{"compound": "water-mediated cleavage of the Si-O bond of Si(CF3)(OH)2-OSiH3 in the aqueous phase (cluster stand-in for a low-k film or silane monolayer)", "system": "extra explicit H2O: 3, medium: pure water, mechanism: associative", "method": "ωB97M-V/SMD//B3LYP-D4", "remark": "this method missed its lab check", "electronic energy of the third intermediate relative to the separated reactants (adduct) [kJ/mol]": -22.0, "electronic energy of the fourth transition state relative to the separated reactants (Si-O breaks) [kJ/mol]": -17.9, "electronic energy of the product complex relative to the separated reactants [kJ/mol]": -33.9}